Relaxed structures from a DFT study of the recoil ejection of SiF(OH) from the surface of initially bare α-quartz SiO2(0001), closed by siloxane bridges, then modified (added HF: 3.5 per nm²)

They can include metastable forms, forms that only their symmetry keeps from distorting, and reference structures, such as a clean host or a free molecule. Many lattices were held, and may come from another functional. Learned potentials proposed many of the starting structures, and made any amorphous part.

A slab (5 F, 19 H, 77 O and 35 Si atoms), relaxed in r2SCAN with the first 56 atoms held:
136
Lattice="12.8783 0 0 -6.4392 11.153 0 0 0 24.4" pbc="T T F"
O 4.898 0.035 2
H 0.004 0.703 2.009
O 0.299 1.628 2
H 8.283 2.296 2.009
O 8.578 3.221 2
H 3.683 3.89 2.009
O 3.978 4.815 2
H -0.916 5.483 2.009
O -0.621 6.408 2
H 7.363 7.076 2.009
O 7.658 8.001 2
H 2.764 8.669 2.009
O 3.058 9.595 2
H -1.836 10.263 2.009
H 6.634 0.006 2.192
H 2.035 1.599 2.192
H 10.314 3.192 2.192
H 5.714 4.786 2.192
H 1.115 6.379 2.192
H -3.484 7.972 2.192
H 4.794 9.565 2.192
O 7.541 0.274 2.441
O 2.942 1.867 2.441
O -1.658 3.46 2.441
O 6.621 5.053 2.441
O 2.022 6.647 2.441
O -2.578 8.24 2.441
O 5.701 9.833 2.441
Si 4.106 0.968 3.098
Si -0.493 2.562 3.098
Si 7.786 4.155 3.098
Si 3.187 5.748 3.098
Si -1.413 7.341 3.098
Si 6.866 8.935 3.098
Si 2.267 10.528 3.098
O 9.677 0.513 3.697
O 5.077 2.107 3.697
O 0.478 3.7 3.697
O 8.757 5.293 3.697
O 4.157 6.887 3.697
O -0.442 8.48 3.697
O -5.042 10.073 3.697
O -0.869 1.538 4.291
O 7.41 3.131 4.291
O 2.81 4.724 4.291
O -1.789 6.317 4.291
O 6.49 7.911 4.291
O 1.891 9.504 4.291
O -2.709 11.097 4.291
Si 10.744 0.739 4.89
Si 6.144 2.333 4.89
Si 1.545 3.926 4.89
Si -3.054 5.519 4.89
Si 5.225 7.113 4.89
Si 0.625 8.706 4.89
Si -3.974 10.299 4.89
O 4.797 10.461 5.427
O 6.586 0.904 5.459
O 2.015 2.52 5.516
O 1.107 7.298 5.488
O -3.486 8.882 5.476
O 10.333 4.13 5.573
O 5.749 5.749 5.611
O 10.094 1.562 6.102
O 5.469 3.218 6.094
O 0.847 4.803 6.091
O 9.138 6.356 6.084
O 4.493 7.945 6.059
O -0.098 9.533 6.078
O -4.651 11.128 6.092
Si 4.481 9.441 6.627
Si 1.711 1.463 6.7
Si 0.828 6.301 6.729
Si -3.787 7.847 6.677
Si -0.159 11.03 6.659
Si 10.07 3.039 6.751
Si 5.505 4.681 6.822
O 4.84 0.124 7.337
O 0.252 1.654 7.333
O 7.622 8.06 7.299
O 3.033 9.689 7.273
O 8.609 3.216 7.381
O -0.539 6.705 7.499
O 4.148 5.083 7.61
O 5.619 9.65 7.747
O 7.441 0.108 7.751
O 1.989 6.5 7.814
O 2.797 1.668 7.878
O -2.722 8.081 7.855
O -1.739 3.127 7.97
O 6.627 4.677 7.997
Si 6.875 8.91 8.435
Si 2.25 10.496 8.419
Si 4.071 0.929 8.517
Si -0.482 2.329 8.605
Si 3.229 5.925 8.647
Si -1.416 7.511 8.61
Si 7.865 3.865 8.651
O 9.641 0.438 9.122
O -5.059 10.04 9.085
O 5.05 2.019 9.183
O 0.499 3.401 9.309
O -0.712 8.794 9.299
O 8.838 4.905 9.412
O 3.936 7.196 9.366
O 6.376 7.947 9.638
O 1.731 9.478 9.565
O 12.032 1.152 9.676
O 7.457 2.687 9.697
O -1.867 6.438 9.73
O -2.788 11.075 9.706
O 2.667 4.916 9.786
Si 10.835 0.183 10.181
Si 6.261 1.733 10.218
O 6.493 0.131 10.341
Si 4.894 8.121 10.302
Si 0.269 9.656 10.262
O 4.645 9.74 10.321
Si -4.016 10.238 10.294
Si 1.611 3.866 10.384
Si -2.897 5.415 10.421
O 2.443 2.66 11.032
O -3.435 8.928 10.987
O -2.121 4.172 11.083
H -3.896 8.154 11.331
F 1.682 0.001 11.383
H 2.024 1.849 11.354
H -1.226 4.317 11.421
F 0.759 4.617 11.52
F 10.402 0.681 11.616
F 9.202 6.241 11.555
F 5.891 2.222 11.675
O 0.184 9.007 11.732
O 4.835 7.652 11.841
H 4.652 6.735 12.064
H 0.475 9.508 12.499
